Simulation summary

## Ti3NbMoAl3 in P4mm, germanium on the aluminum site (GeAl) (next to 4 Al, 4 Nb and 4 Ti), 1 in 12
vdW-DF-cx results
remark: doubtful: it includes the strain energy of another functional's geometry
energy of substitution: -0.62 eV

## CaY2Au3 (101) surface in P4/mmm, 10.1 Å film
optB88-vdW results
average DOS within approximately ±0.2 eV of the Fermi level: 0.781 states/eV per atom

## SnI2O6F2 in P21, neutral missing iodine atom (VI) (site 2 of 2), 44-atom cell, from the pure elements
optB86b-vdW results
remark: doubtful: it includes the strain energy of another functional's geometry
E_form: 4.20 eV

## MnFeSi in P3m1, neutral Fe vacancy (next to 2 Mn and 6 Si), 36-atom cell, from the pure elements
GGA-PBEsol results
remark: not the ground state
E_form: 2.09 eV

## LuBiO4 in I41/a
GGA-PBEsol results
highest Γ-point phonon frequency of the simulation cell: 619.0 1/cm

## TaPtTe5 in Cmcm, neutral antisite tellurium on the platinum sublattice (TePt), 42-atom cell, from the pure elements
PET-OMat-S (machine-learned potential) results
remark: doubtful: it includes the strain energy of another functional's geometry
E_form: 1.86 eV

## Mg3Cd2HgTe6 in Cm, zinc on the magnesium site (ZnMg) (site 1 of 3), 1 in 9
r²SCAN results
cell length a: 17.00 Å
b-axis length: 4.596 Å
lattice parameter c: 10.93 Å
average distance from the dopant site to its 4 nearest neighbors: 2.682 Å
lattice volume change on a per-atom basis: -0.877 %

## Ni2AuCu8, (001) film, about 11 Å thick (on the ordered crystal's own axes), with Pt for the outermost Cu
HSE06 results
computed E_gap: 0.00 eV

## Ni2Rh2Pd in Immm
LDA results
computed E_gap: 0.00 eV

## La6SnP2Se3 in P-1, chlorine on the selenium site (ClSe) (site 1 of 2), 1 in 9
MACE-MPA-0 (machine-learned potential) results
energy of substitution: 0.39 eV

## UO2F2, S substituting for F in a sheet, 1 in 14
HSE06 results
computed E_gap (HOMO-LUMO): 2.288 eV
M_tot per cell: 1 μB
largest single-site spin moment (m_max): 0.526 μB

## Ag4Ga4Se7S in P1
LAK results
remark: doubtful: it includes the strain energy of another functional's geometry
E_f: -0.60 eV per atom